Calculated properties

| Crystal | Symmetry | Method | Remark | Result |
|---|---|---|---|---|
| orthorhombic Cd4LaY | Pmmm | r²SCAN | the magnetic order is undecided | maximum local magnetic moment 0.10 μ_B; saturation magnetization 0.02 T; absolute spin polarisation at the Fermi level 0.0 %; energy of the lowest non-ferromagnetic order relative to the ferromagnetic state 1.7 meV per magnetic atom |
| monoclinic BaCl8Pb3 | Pm | r²SCAN+rVV10 | - | calculated energy gap 4.06 eV |